Relaxed structures from a DFT study of the gas-phase ligand exchange MoHCp(CO)3 + Al(CH3)3 → MoH(CH3)(CO)3 + Al(CH3)2Cp

They can include metastable forms and fragments. Learned potentials proposed many of the starting structures.

A free molecule (4 C, 4 H, 1 Mo and 3 O atoms, singlet), relaxed in ωB97X-D3(BJ):
12
pbc="F F F"
Mo -0.149 0.016 -0.417
C 0.822 1.83 0.022
H -0.021 2.51 -0.259
H 1.333 2.243 0.899
H 1.535 1.817 -0.84
C -1.95 -0.585 0.068
O -3.012 -0.896 0.372
C 0.257 -0.593 1.392
O 0.479 -0.983 2.447
C 0.614 -1.725 -0.892
O 1.102 -2.727 -1.168
H -1.011 -0.906 -1.625

The reactants' complex (1 Al, 11 C, 15 H, 1 Mo and 3 O atoms, singlet), relaxed in ωB97X-D3(BJ):
31
pbc="F F F"
Mo -0.676 0.765 -1.098
C -1.051 1.201 1.187
H -0.695 0.54 1.974
C -0.333 2.293 0.625
H 0.664 2.614 0.923
C -1.155 2.892 -0.374
H -0.909 3.776 -0.961
C -2.384 2.155 -0.43
H -3.238 2.376 -1.069
C -2.313 1.112 0.538
H -3.088 0.378 0.754
C 1.218 0.84 -1.727
O 2.313 0.899 -2.051
C -0.969 1.236 -3.013
O -1.144 1.516 -4.11
C -1.488 -0.944 -1.734
O -1.964 -1.934 -2.049
H 0.181 -0.636 -0.623
Al 1.143 -1.433 0.847
C -0.374 -2.222 1.831
H -0.763 -1.614 2.666
H -1.222 -2.449 1.161
H -0.062 -3.188 2.267
C 2.213 0.004 1.67
H 2.684 0.662 0.92
H 3.044 -0.456 2.236
H 1.667 0.643 2.385
C 2.033 -2.572 -0.486
H 2.693 -3.305 0.013
H 1.312 -3.152 -1.088
H 2.665 -1.998 -1.184
